With HSE06, we obtain for FePt2Ni (P4/mmm) ((001) biaxial strain, ε_∥ = +1.5%, ε_⊥ = 0) a computed band gap of 0.0 eV.

Calculations on SrCu3Ge4O12 (Im-3) (in the SrCu3Sn4O12 lattice) with B3PW91 yield a computed band gap of 2.2 eV.

Calculations on Sr2Sc2O5 (P4/mmm) with HSE06 yield a computed band gap of 3.5 eV.

Calculations on AgVO3 (C2/m) (on the lattice of AgTaO3) with PBE0 yield a computed band gap of 3.5 eV.

With PBEsol, we obtain for Sr2MgBi2 (Cmc21) a computed band gap of 0.5 eV.

Calculations on HfZr2SiO8 (Pmmn) with HSE06 yield a computed band gap of 4.2 eV.

Calculations on CoRh3As4S4 (R3) with LDA yield a computed band gap of 0.8 eV.

Calculations on C2Cl6Zn (P21/c) (at a pressure of 2 GPa) with r²SCAN+D3(BJ) yield a computed band gap of 3.5 eV.

With WC, we obtain for Mg3LuTe4 (Cmmm) a computed band gap of 0.0 eV.

With rVV10, we obtain for Si2H2Cl4 (P21/c) (at a pressure of 2 GPa) a computed band gap of 4.2 eV.

With SCAN, we obtain for Ti2Fe (I4/mmm) a computed band gap of 0.0 eV.

Calculations on PdTeO3 (P21/m) ((001) biaxial strain, ε_∥ = +2%, ε_⊥ = 0) with HSE06 yield a computed band gap of 2.2 eV.

With r2SCAN, we obtain for Ac2SeTeBr2 (P-3m1) a computed band gap of 1.1 eV.

In experiments on unstrained Cs2O (R-3m), the band gap is 2.0 eV (approximate). With LDA, we obtain for anti-CdCl2-type Cs2O ((0001) biaxial strain, ε = +1.5%) a computed band gap of 0.8 eV.

With HSE06, we obtain for In3S4 (C2/m) a computed band gap of 0.0 eV.

With HSE06, we obtain for MnCr2SnO6 (R3) a computed band gap of 3.2 eV.